First-principles data

Compound; Case; Theory; Remark; Result
gas-phase reaction Cu(nacnac)(CNMe) → Cu(nacnac) + CNMe; CNMe: methyl isocyanide, nacnac: N,N'-dimethyl-2,4-pentanediiminato; r²SCAN-D4//PBE0-D3(BJ); this method missed its lab check; bond strength as the dissociation enthalpy at T = 298 K 178.0 kJ/mol
gas-phase reaction GaCpCl2 → GaCl2 + Cp; -; r²SCAN-D4//PBE0-D3(BJ); not checked against measurements; bond strength as the dissociation enthalpy at T = 298 K 246.0 kJ/mol
gas-phase reaction SiCl3 → SiCl2 + Cl; -; PBE0-D3(BJ); -; "bond strength as the dissociation enthalpy at T = 298 K 293.0 kJ/mol; ΔS(298 K, 1 bar) for the reaction 127 J/(mol K)"
the gas-phase reaction Zr(OMe)3(OtBu) → Zr(OMe)3 + OtBu; -; CCSD(T)//PBE0-D3(BJ); not checked against measurements; bond strength as the dissociation enthalpy at T = 298 K 486.3 kJ/mol
gas-phase reaction AlCl(NMe2)2 → Al(NMe2)2 + Cl; -; PBE0-D3(BJ); not checked against measurements; "bond strength as the dissociation enthalpy at T = 298 K 496.8 kJ/mol; ΔS(298 K, 1 bar) for the reaction 137 J/(mol K)"
gas-phase reaction P(OiPr)3 → P(OiPr)2 + OiPr; -; CCSD(T)//PBE0-D3(BJ); not checked against measurements; bond strength as the dissociation enthalpy at T = 298 K 399.7 kJ/mol
gas-phase reaction CuCl(C2H4) → CuCl + C2H4; -; ωB97M-V//PBE0-D3(BJ); "this method missed its lab check; unsure, as CCSD(T) disagrees"; "bond strength as the dissociation enthalpy at T = 298 K 150.4 kJ/mol; reaction free energy at 298 K and 1 bar 108 kJ/mol; reaction free energy at 500 K and 1 bar 79 kJ/mol; reaction free energy at 700 K and 1 bar 51 kJ/mol"
gas-phase reaction Ta(OEt)5 → Ta(OEt)4 + OEt; -; PBE0-D3(BJ); not checked against measurements; "bond strength as the dissociation enthalpy at T = 298 K 412.7 kJ/mol; ΔS(298 K, 1 bar) for the reaction 222 J/(mol K)"
gas-phase reaction TaCpCl4 → TaCpCl3 + Cl; -; ωB97M-V//PBE0-D3(BJ); -; "bond strength as the dissociation enthalpy at T = 298 K 318.4 kJ/mol; reaction free energy at 298 K and 1 bar 269 kJ/mol; reaction free energy at 500 K and 1 bar 235 kJ/mol; reaction free energy at 700 K and 1 bar 203 kJ/mol"
gas-phase reaction Pd(allyl)2 → Pd(allyl) + allyl; -; CCSD(T)//PBE0-D3(BJ); "not checked against measurements; the program warned about an electronic state"; bond strength as the dissociation enthalpy at T = 298 K 323.9 kJ/mol
the gas-phase reaction GeH3Cl → GeH3 + Cl; -; PBE0-D3(BJ); -; "bond strength as the dissociation enthalpy at T = 298 K 398.0 kJ/mol; ΔS(298 K, 1 bar) for the reaction 131 J/(mol K)"
the gas-phase reaction LaFCl2 → LaCl2 + F; -; r²SCAN-D4//PBE0-D3(BJ); not checked against measurements; bond strength as the dissociation enthalpy at T = 298 K 661.5 kJ/mol
the gas-phase reaction Mo(iBu)F5 → MoF5 + iBu; -; PBE0-D3(BJ); -; "bond strength as the dissociation enthalpy at T = 298 K 105.4 kJ/mol; ΔS(298 K, 1 bar) for the reaction 219 J/(mol K)"
gas-phase reaction IrCp(CO)(PF3) → IrCp(PF3) + CO; -; ωB97M-V//PBE0-D3(BJ); not checked against measurements; "bond strength as the dissociation enthalpy at T = 298 K 279.6 kJ/mol; reaction free energy at 298 K and 1 bar 230 kJ/mol; reaction free energy at 500 K and 1 bar 195 kJ/mol; reaction free energy at 700 K and 1 bar 161 kJ/mol"
gas-phase reaction SiMe3(NiPr2) → SiMe3 + NiPr2; -; CCSD(T)//PBE0-D3(BJ); not checked against measurements; bond strength as the dissociation enthalpy at T = 298 K 385.6 kJ/mol
gas-phase reaction SiMe2(NH2)2 → SiMe2(NH2) + NH2; -; ωB97M-V//PBE0-D3(BJ); not checked against measurements; "bond strength as the dissociation enthalpy at T = 298 K 465.4 kJ/mol; reaction free energy at 298 K and 1 bar 416 kJ/mol; reaction free energy at 500 K and 1 bar 382 kJ/mol; reaction free energy at 700 K and 1 bar 349 kJ/mol"
gas-phase reaction Sr(dmap)2 → Sr(dmap) + dmap; dmap: 1-dimethylamino-2-propoxo; CCSD(T)//PBE0-D3(BJ); not checked against measurements; bond strength as the dissociation enthalpy at T = 298 K 452.9 kJ/mol
the gas-phase reaction BCl2(NH2) → BCl(NH2) + Cl; -; r²SCAN-D4//PBE0-D3(BJ); not checked against measurements; bond strength as the dissociation enthalpy at T = 298 K 490.5 kJ/mol
gas-phase reaction BiMe2(NEt2) → BiMe2 + NEt2; -; CCSD(T)//PBE0-D3(BJ); not checked against measurements; bond strength as the dissociation enthalpy at T = 298 K 183.4 kJ/mol
gas-phase reaction AsMe2(OSiMe3) → AsMe2 + OSiMe3; -; ωB97M(2)//PBE0-D3(BJ); not checked against measurements; bond strength as the dissociation enthalpy at T = 298 K 374.0 kJ/mol
gas-phase reaction PdMe2(PMe3)2 → PdMe2(PMe3) + PMe3; -; CCSD(T)//PBE0-D3(BJ); not checked against measurements; bond strength as the dissociation enthalpy at T = 298 K 147.3 kJ/mol
gas-phase reaction InMeCl2 → InCl2 + Me; -; r²SCAN-D4//PBE0-D3(BJ); not checked against measurements; bond strength as the dissociation enthalpy at T = 298 K 237.2 kJ/mol
gas-phase reaction TiMe4 → TiMe3 + Me; -; CCSD(T)//PBE0-D3(BJ); -; bond strength as the dissociation enthalpy at T = 298 K 267.8 kJ/mol
gas-phase reaction ScCl3(OMe2) → ScCl3 + Me2O; -; CCSD(T)//PBE0-D3(BJ); not checked against measurements; bond strength as the dissociation enthalpy at T = 298 K 157.1 kJ/mol